Computed values

Mn4C2PSe (space group P-6m2) by DFT-PBEsol => stiffness matrix element C13 152.9 GPa, stiffness matrix element C33 265.6 GPa, stiffness matrix element C44 25.05 GPa, largest local magnetic moment (spin contribution) 1.747 Bohr magnetons, Poisson's ratio (Voigt–Reuss–Hill average) 0.377, aggregate compressional wave velocity V_P 6.218 km s⁻¹
Ni2TaHg (space group P4/mmm) by DFT-PBEsol => stiffness matrix element C13 115.7 GPa, stiffness matrix element C33 225.0 GPa, stiffness matrix element C44 54.14 GPa, Poisson's ratio (Voigt–Reuss–Hill average) 0.343, aggregate compressional wave velocity V_P 4.141 km s⁻¹, polycrystalline transverse sound velocity 2.023 km s⁻¹